Simulation summary

Task: estimate the DFT (r2SCAN) result for CdTe (space group F-43m) doped with 2.3×10²⁰ cm⁻³ N occupying 1.56% of the Te sublattice (ordered doping with neutral centers, lattice parameters constrained to undoped r2SCAN+rVV10 values, excluding spin-orbit coupling) (remark: not checked against measurements).
Answer: E_VBM − E_F (pristine host, rigid bands, equal hole concentration) 0.081 eV and rigid-band DOS at E_F of the host at the same p-type carrier concentration 4.3e+21 per eV per cm³

Q: What does DFT (r2SCAN) give for InSb (F-43m) with Be on 3.12% of the In sites (4.5×10²⁰ cm⁻³) (periodic array of neutral dopants, at the undoped r2SCAN+rVV10 lattice, no spin-orbit coupling) (remark: not checked against measurements)?
A: The penetration of the Fermi level into the valence band is 0.193 eV and the energy difference between the conduction band edge and the Fermi level (E_c − E_F) is 0.330 eV.

Task: estimate the HSE06 on r2SCAN geometries result for F-43m BAs with [Ge_As] = 2.3×10²¹ cm⁻³ (6.25% of As sites) (periodic neutral impurities, r2SCAN lattice of the undoped host, spin-orbit coupling neglected) (remark: not checked against measurements).
Answer: E_VBM − E_F (pristine host, rigid bands, equal hole concentration) 0.592 eV and rigid-band DOS at E_F of the host at the same p-type carrier concentration 6.4e+21 per eV per cm³

Q: What does LAK on r2SCAN geometries give for ZnSe (F-43m) with P on 3.12% of the Se sites (6.9×10²⁰ cm⁻³) (periodic array of neutral dopants, at the undoped r2SCAN lattice, no spin-orbit coupling) (remark: not checked against measurements)?
A: The E_VBM − E_F (pristine host, rigid bands, equal hole concentration) is 0.141 eV and the rigid-band DOS at E_F of the host at the same p-type carrier concentration is 7.4e+21 per eV per cm³.

Q: What does HSE06 on r2SCAN geometries give for F-43m ZnTe with [Na_Zn] = 1.1×10²¹ cm⁻³ (6.25% of Zn sites) (ordered doping with neutral centers, lattice parameters constrained to undoped r2SCAN+rVV10 values, excluding spin-orbit coupling) (remark: not checked against measurements)?
A: The E_V − E_F (undoped host with the same number of holes in jellium) is 0.260 eV.

Task: estimate the LAK on r2SCAN geometries result for InSb (space group F-43m) doped with 9.0×10²⁰ cm⁻³ Mg occupying 6.25% of the In sublattice (ordered doping with neutral centers, lattice parameters constrained to undoped r2SCAN+rVV10 values, excluding spin-orbit coupling) (remark: not checked against measurements).
Answer: E_VBM − E_F (pristine host, rigid bands, equal hole concentration) 0.305 eV and rigid-band DOS at E_F of the host at the same p-type carrier concentration 4.9e+21 per eV per cm³

Task: estimate the HSE06 on r2SCAN geometries result for AlAs (space group F-43m) doped with 6.8×10²⁰ cm⁻³ Si occupying 3.12% of the As sublattice (periodic neutral impurities, r2SCAN lattice of the undoped host, spin-orbit coupling neglected) (remark: not checked against measurements).
Answer: E_V − E_F (undoped host with the same number of holes in jellium) 0.153 eV

Q: What does TASK on r2SCAN geometries give for SiGe (F-43m) with Zn on 1.56% of the Ge sites (3.7×10²⁰ cm⁻³) (ordered alloy, periodic array of neutral dopants, at the undoped r2SCAN lattice, no spin-orbit coupling) (remark: not checked against measurements)?
A: The E_V − E_F (undoped host with the same number of holes in jellium) is 0.329 eV.

Q: What does TASK on r2SCAN geometries give for GaP (F-43m) with Be on 1.56% of the Ga sites (3.9×10²⁰ cm⁻³) (periodic array of neutral dopants, at the undoped r2SCAN lattice, no spin-orbit coupling) (remark: not checked against measurements)?
A: The E_VBM − E_F (pristine host, rigid bands, equal hole concentration) is 0.145 eV and the rigid-band DOS at E_F of the host at the same p-type carrier concentration is 4e+21 per eV per cm³.

Task: estimate the TASK on r2SCAN geometries result for beryllium-doped GaAlAs₂ (P-4m2) containing 6.8×10²⁰ cm⁻³ of substitutional Be_Al (6.25% of that sublattice) (ordered alloy phase, periodic dopants in the neutral charge state, undoped r2SCAN lattice vectors, spin-orbit effects omitted) (remark: not checked against measurements).
Answer: penetration of the Fermi level into the valence band 0.195 eV and energy difference between the conduction band edge and the Fermi level (E_c − E_F) 2.150 eV

Q: What does TASK on r2SCAN geometries give for InAlP2 (P-4m2) with Zn on 3.12% of the In sites (3.4×10²⁰ cm⁻³) (ordered alloy, periodic array of neutral dopants, at the undoped r2SCAN lattice, no spin-orbit coupling) (remark: not checked against measurements)?
A: The E_VBM − E_F (pristine host, rigid bands, equal hole concentration) is 0.155 eV and the rigid-band DOS at E_F of the host at the same p-type carrier concentration is 4.1e+21 per eV per cm³.

Q: What does HSE06 on r2SCAN geometries give for InSb (space group F-43m) doped with 4.5×10²⁰ cm⁻³ Ca occupying 3.12% of the In sublattice (ordered doping with neutral centers, lattice parameters constrained to undoped r2SCAN+rVV10 values, excluding spin-orbit coupling) (remark: not checked against measurements)?
A: The E_V − E_F (undoped host with the same number of holes in jellium) is 0.205 eV.

Task: estimate the r2SCAN on r2SCAN+rVV10 geometries result for γ-InSe:Zn (R3m) with 2% of In replaced by Zn (3.4 × 10^20 cm^-3) (bulk layered material, dopants in the neutral charge state, periodically repeated, on the site beside 3 Se and 1 In below the midplane of its layer (along z), pristine-host r2SCAN+rVV10 cell, 3m point symmetry, without SOC) (remark: not checked against measurements; another form is close in energy, and other methods may prefer it).
Answer: E_VBM − E_F (pristine host, rigid bands, equal hole concentration) 0.239 eV and rigid-band DOS at E_F of the host at the same p-type carrier concentration 2.4e+21 per eV per cm³

Q: What does TASK on r2SCAN geometries give for CdTe (space group F-43m) doped with 9.0×10²⁰ cm⁻³ Sb occupying 6.25% of the Te sublattice (ordered doping with neutral centers, lattice parameters constrained to undoped r2SCAN+rVV10 values, excluding spin-orbit coupling) (remark: not checked against measurements)?
A: The E_VBM − E_F (pristine host, rigid bands, equal hole concentration) is 0.199 eV and the rigid-band DOS at E_F of the host at the same p-type carrier concentration is 7.1e+21 per eV per cm³.

Q: What does HSE06 on r2SCAN geometries give for AlSb (space group F-43m) doped with 5.4×10²⁰ cm⁻³ Zn occupying 3.12% of the Al sublattice (ordered doping with neutral centers, lattice parameters constrained to undoped r2SCAN+rVV10 values, excluding spin-orbit coupling) (remark: not checked against measurements)?
A: The E_VBM − E_F (pristine host, rigid bands, equal hole concentration) is 0.177 eV and the rigid-band DOS at E_F of the host at the same p-type carrier concentration is 4.6e+21 per eV per cm³.

Task: estimate the LAK on r2SCAN geometries result for ZnSe (space group F-43m) doped with 6.9×10²⁰ cm⁻³ N occupying 3.12% of the Se sublattice (periodic neutral impurities, r2SCAN lattice of the undoped host, spin-orbit coupling neglected) (remark: not checked against measurements).
Answer: E_V − E_F (undoped host with the same number of holes in jellium) 0.140 eV

Q: What does HSE06 on r2SCAN geometries give for c-Ge (Fd-3m) at a substitutional Cd doping level of 6.8×10²⁰ cm⁻³ (atomic fraction 1.56%) (periodic arrangement of neutral dopant atoms, undoped bulk r2SCAN cell dimensions, without spin-orbit coupling, E_CBM evaluated at L) (remark: not checked against measurements; the band is ill-defined at some k-points; the Fermi level is uncertain)?
A: The penetration of the Fermi level into the valence band is 0.428 eV and the energy difference between the conduction band edge and the Fermi level (E_c − E_F) is 0.906 eV.

Task: estimate the TASK on r2SCAN geometries result for cubic BN (F-43m) with C on 3.12% of the N sites (2.7×10²¹ cm⁻³) (periodic array of neutral dopants, at the undoped r2SCAN lattice, site symmetry -43m, no spin-orbit coupling) (remark: not checked against measurements; another form is close in energy, and other methods may prefer it).
Answer: E_VBM − E_F (pristine host, rigid bands, equal hole concentration) 0.329 eV and rigid-band DOS at E_F of the host at the same p-type carrier concentration 1.2e+22 per eV per cm³

Task: estimate the TASK on r2SCAN+rVV10 geometries result for phosphorus-doped 2H-WSe₂ (P63/mmc) at a doping level of 6.7×10²⁰ atoms/cm³ (2.08% Se-site substitution) (periodically doped bulk layered solid, neutral dopants, cell held at the pristine r2SCAN+rVV10 size and shape, no spin-orbit interaction) (remark: not checked against measurements).
Answer: E_VBM − E_F (pristine host, rigid bands, equal hole concentration) 0.300 eV and rigid-band DOS at E_F of the host at the same p-type carrier concentration 5.4e+21 per eV per cm³

Q: What does HSE06 on r2SCAN geometries give for InSb (space group F-43m) doped with 4.5×10²⁰ cm⁻³ Hg occupying 3.12% of the In sublattice (ordered doping with neutral centers, lattice parameters constrained to undoped r2SCAN+rVV10 values, excluding spin-orbit coupling) (remark: not checked against measurements)?
A: The E_V − E_F (undoped host with the same number of holes in jellium) is 0.205 eV.

Q: What does LAK on r2SCAN geometries give for Zn-doped Si (Fd-3m, 3.12 at.% substitutional Zn, 1.5×10²¹ cm⁻³) (periodic neutral impurities, r2SCAN lattice of the undoped host, spin-orbit coupling neglected) (remark: not checked against measurements)?
A: The E_VBM − E_F (pristine host, rigid bands, equal hole concentration) is 0.594 eV and the rigid-band DOS at E_F of the host at the same p-type carrier concentration is 8.9e+21 per eV per cm³.

Task: estimate the LAK on r2SCAN geometries result for GaSb (F-43m) with Cd on 3.12% of the Ga sites (5.5×10²⁰ cm⁻³) (periodic array of neutral dopants, at the undoped r2SCAN+rVV10 lattice, no spin-orbit coupling) (remark: not checked against measurements).
Answer: penetration of the Fermi level into the valence band 0.243 eV and energy difference between the conduction band edge and the Fermi level (E_c − E_F) 0.962 eV

Q: What does DFT (r2SCAN) give for BP (F-43m) with C on 1.56% of the P sites (6.7×10²⁰ cm⁻³) (periodic array of neutral dopants, at the undoped r2SCAN lattice, no spin-orbit coupling) (remark: not checked against measurements)?
A: The E_V − E_F (undoped host with the same number of holes in jellium) is 0.229 eV.

Q: What does DFT (r2SCAN) give for BAs (space group F-43m) doped with 5.7×10²⁰ cm⁻³ Mg occupying 1.56% of the B sublattice (periodic neutral impurities, r2SCAN lattice of the undoped host, spin-orbit coupling neglected) (remark: not checked against measurements)?
A: The penetration of the Fermi level into the valence band is 0.202 eV and the energy difference between the conduction band edge and the Fermi level (E_c − E_F) is 1.424 eV.

Q: What does HSE06 on r2SCAN geometries give for Be-substituted GaAlAs₂ (P-4m2, 12.5% of the Ga sublattice, dopant concentration 1.4×10²¹ cm⁻³) (ordered alloy phase, periodic dopants in the neutral charge state, undoped r2SCAN lattice vectors, spin-orbit effects omitted) (remark: not checked against measurements)?
A: The E_V − E_F (undoped host with the same number of holes in jellium) is 0.297 eV.

Task: estimate the DFT (r2SCAN) result for BAs (space group F-43m) doped with 5.7×10²⁰ cm⁻³ Ge occupying 1.56% of the As sublattice (periodic neutral impurities, r2SCAN lattice of the undoped host, spin-orbit coupling neglected) (remark: not checked against measurements).
Answer: E_V − E_F (undoped host with the same number of holes in jellium) 0.252 eV

Task: estimate the LAK on r2SCAN+rVV10 geometries result for tantalum-doped 2H-MoTe₂ (P63/mmc) at a doping level of 2.6×10²⁰ atoms/cm³ (2% Mo-site substitution) (periodically doped bulk layered solid, neutral dopants, cell held at the pristine r2SCAN+rVV10 size and shape, no spin-orbit interaction) (remark: not checked against measurements).
Answer: E_VBM − E_F (pristine host, rigid bands, equal hole concentration) 0.081 eV and rigid-band DOS at E_F of the host at the same p-type carrier concentration 5.9e+21 per eV per cm³

Q: What does TASK on r2SCAN geometries give for F-43m GaAs with [Hg_Ga] = 1.4×10²¹ cm⁻³ (6.25% of Ga sites) (periodic neutral impurities, r2SCAN lattice of the undoped host, spin-orbit coupling neglected) (remark: not checked against measurements)?
A: The E_VBM − E_F (pristine host, rigid bands, equal hole concentration) is 0.364 eV and the rigid-band DOS at E_F of the host at the same p-type carrier concentration is 6.1e+21 per eV per cm³.

Q: What does TASK on r2SCAN geometries give for Si3Ge (P-4m2) with Zn on 2.08% of the Si sites (7.5×10²⁰ cm⁻³) (ordered alloy, periodic array of neutral dopants, site beside 2 Si and 2 Ge, at the undoped r2SCAN lattice, site symmetry mm2, no spin-orbit coupling) (remark: not checked against measurements; another form is close in energy, and other methods may prefer it; the Fermi level is uncertain)?
A: The penetration of the Fermi level into the valence band is 0.392 eV and the energy difference between the conduction band edge and the Fermi level (E_c − E_F) is 0.977 eV.

Q: What does LAK on r2SCAN geometries give for SiGe (space group F-43m) doped with 7.3×10²⁰ cm⁻³ V occupying 3.12% of the Ge sublattice (ordered alloy phase, periodic dopants in the neutral charge state, undoped r2SCAN lattice vectors, spin-orbit effects omitted) (remark: not checked against measurements)?
A: The E_VBM − E_F (pristine host, rigid bands, equal hole concentration) is 0.289 eV and the rigid-band DOS at E_F of the host at the same p-type carrier concentration is 4.1e+21 per eV per cm³.

Q: What does HSE06 on r2SCAN geometries give for F-43m AlSb with [Be_Al] = 1.1×10²¹ cm⁻³ (6.25% of Al sites) (ordered doping with neutral centers, lattice parameters constrained to undoped r2SCAN+rVV10 values, excluding spin-orbit coupling) (remark: not checked against measurements)?
A: The E_V − E_F (undoped host with the same number of holes in jellium) is 0.280 eV.

Q: What does HSE06 on r2SCAN geometries give for SiGe (space group F-43m) doped with 7.3×10²⁰ cm⁻³ Be occupying 3.12% of the Ge sublattice (ordered alloy phase, periodic dopants in the neutral charge state, undoped r2SCAN lattice vectors, spin-orbit effects omitted) (remark: not checked against measurements)?
A: The E_V − E_F (undoped host with the same number of holes in jellium) is 0.454 eV.